Computed values

We ran PBEsol on La2Zn2SiGe (C2/m) and found that its longitudinal speed of sound in a polycrystal is 5.025 km/s, its transverse speed of sound in a polycrystal is 3.053 km/s and its elastic Debye temperature is 358.2 K. When the KLiMnCl6 (11-20) surface (P312) (9.3 Å film) is calculated with PBEsol, the electron affinity is 6.46 eV. When the TaNbMo2 (010) surface (Cmm2) (9.2 Å film) is calculated with r2SCAN+SOC, the density of states within about 0.2 eV of the Fermi level is 0.826 states/eV per atom. We ran HSE06 on the Ir4Ni (10-11) surface (R-3m) (7.0 Å film) (remark: doubtful: it includes the strain energy of another functional's geometry) and found that its surface energy is 3.16 J/m2. We ran HISS on IrPt (P4/nmm) and found that its density of states within about 0.4 eV of the Fermi level is 0.706 states/eV per atom. We ran SG4 on BaRhPtIn2 (P4/nmm) and found that its density of states within about 0.2 eV of the Fermi level is 0.478 states/eV per atom. We ran HSE03 on SrCaZnP2 (Cmc21) and found that its calculated smallest direct gap is 1.685 eV. We ran r2SCAN+D3(BJ) on bromine incorporated on the tellurium sublattice (Br_Te) (site 3 of 3) in Ag3VTe4 (Pmn2_1) (1 in 16) and found that its net spin moment of the cell is 1 μB and its largest spin moment on one atom is 1.596 μB.